Computed values

formula, system, theory, remark, result
methylated a-SiO2 (SiOCH model) with 2.8 Si-CH3 and 1.4 OH per nm², "(dimethylamino)trimethylsilane adsorbed, slab cell with a surface area of 1.45 nm²", transition-state theory on optB88-vdW//r2SCAN+rVV10, not checked against measurements; one patch of a glass that a learned potential made; the slab may have a lower form, Arrhenius activation energy of molecular desorption at 250 °C 0.88 eV; decadic logarithm of the molecular desorption rate constant in s⁻¹ at 150 °C 7.6; decadic logarithm of the molecular desorption rate constant in s⁻¹ at 250 °C 9.7; decadic logarithm of the molecular desorption rate constant in s⁻¹ at 350 °C 11.0; decadic logarithm of the molecular desorption rate constant in s⁻¹ at 450 °C 12.0
a-Si3N4 slab terminated by NH2 (4.3 nm⁻²) and NH (4.3 nm⁻²), "MoCl5 adsorbed on a full inhibitor layer of CF3C2H4SH (bound by CF3C2H4SH + NH2* → C3H4SF3* + NH3; 3.4 per nm²), slab cell with a surface area of 1.16 nm²", transition-state theory on r2SCAN+rVV10, not checked against measurements; one patch of a glass that a learned potential made; the slab has a lower form; with estimated vibrations, "Arrhenius activation energy of molecular desorption at 400 °C 0.52 eV; log10 A (s⁻¹), molecular desorption, 400 °C 16.5; decadic logarithm of the molecular desorption rate constant in s⁻¹ at 250 °C 11.5; decadic logarithm of the molecular desorption rate constant in s⁻¹ at 400 °C 12.6"